First-principles data

[rev-vdW-DF2] a 4-atom Ta cluster on bare Si(100), with buckled dimers (p(2×2)), lowest form found, unreacted with the surface (remark: the same calculation in r2SCAN+rVV10 missed its lab check; an atom lies within the surface; the flat form isn't level): per-atom energy with the bulk metal as zero = 1.06 eV, cluster binding energy per atom with respect to atoms in vacuum (> 0 if bound) = 7.20 eV
[DFT-PBEsol] clean Ti-terminated TiN(111) surface with an adsorbed Co_3 cluster, lowest form found, unreacted with the surface (remark: the same calculation in r2SCAN+rVV10 missed its lab check; the program warned about an electronic state; the slab's magnetism may be an artefact; its magnetic state differs between methods): per-atom energy with the bulk metal as zero = 0.49 eV, cluster binding energy per atom with respect to atoms in vacuum (> 0 if bound) = 5.33 eV
[DFT-PBEsol] W_5 cluster on α-cristobalite SiO2(101) with 4.9 Si-CH3 groups per nm², lowest form found, unreacted with the surface (remark: the same calculation in r2SCAN+rVV10 missed its lab check): per-atom energy with the bulk metal as zero = 4.07 eV, cluster binding energy per atom with respect to atoms in vacuum (> 0 if bound) = 5.07 eV